- surface reaction cyclo[CH2CH2CH2CH2CH2]ad → cyclo[CH2CH2CH2CH2CH]ad + Had on Al/Cu-terminated θ-CuAl2(101): rev-vdW-DF2 C-H distance in the transition state (breaking bond) 1.68 Å, magnitude of the transition state's imaginary frequency (rigid slab) 809 cm-1, net Bader charge on the adsorbate in the transition state -0.58 e, zero-point correction to the forward barrier -0.18 eV
- elementary step CH2CH* → CH2C* + H* at the Al/Ru-terminated (110) surface of RuAl: rev-vdW-DF2 C-H distance in the transition state (breaking bond) 1.38 Å, magnitude of the transition state's imaginary frequency (rigid slab) 445 cm-1, net Bader charge on the adsorbate in the transition state -0.70 e, zero-point correction to the forward barrier -0.15 eV
- the reaction CpH* → (Cp)* + H* on Ir(100): rev-vdW-DF2 C-H distance in the transition state (breaking bond) 1.45 Å, magnitude of the transition state's imaginary frequency (rigid slab) 738 cm-1, net Bader charge on the adsorbate in the transition state -0.06 e, zero-point correction to the forward barrier -0.14 eV
- the reaction CH4* → CH3* + H* on Rh(100): rev-vdW-DF2 C-H distance in the transition state (breaking bond) 1.53 Å, magnitude of the transition state's imaginary frequency (rigid slab) 814 cm-1, net Bader charge on the adsorbate in the transition state -0.04 e, zero-point correction to the forward barrier -0.12 eV
- Mo(CH2CHCH2)4* dissociation to Mo(CH2CHCH2)3(CH2CHCH)* + H* on CO/Mo(110) with 9.1 CO species/nm², surface cell area 1.75 nm²: rev-vdW-DF2 (remark: a lower path may have been missed) C-H distance in the transition state (breaking bond) 1.56 Å, magnitude of the transition state's imaginary frequency (rigid slab) 1085 cm-1, net Bader charge on the adsorbate in the transition state -0.64 e
- reaction Ru(Me-amd)2(CO)2* → Ru(CH3NC(CH3)NCH2)(Me-amd)(CO)2* + H* on Ru(10-15) precovered with 5.9 O per nm², 1.69 nm² cell, Me-amd: N,N'-dimethylacetamidinate: rev-vdW-DF2 (remark: the layer rearranges into a higher form than its reference, and a lower one may exist; the search may have missed a lower arrangement of the layer) C-H distance in the transition state (breaking bond) 1.51 Å, magnitude of the transition state's imaginary frequency (rigid slab) 890 cm-1, net Bader charge on the adsorbate in the transition state -0.56 e, zero-point correction to the forward barrier -0.19 eV